* NiAs-type nickel monoantimonide, at 10 GPa: DFT-PBEsol electronic density of states near the Fermi level (within about 0.2 eV) 0.442 states/eV per atom, directionally averaged bare plasma frequency 6.640 eV, intraband plasma energy for polarisation parallel to the basal plane 6.847 eV, intraband plasma frequency ωp (E ∥ c) 6.204 eV, direction-averaged ρλ 9.661 10⁻¹⁶ Ω m², resistivity–mean free path product in the basal plane 9.356 10⁻¹⁶ Ω m²
* NbZr2HfN4 in I-4m2: DFT-PBE electronic density of states near the Fermi level (within about 0.2 eV) 0.385 states/eV per atom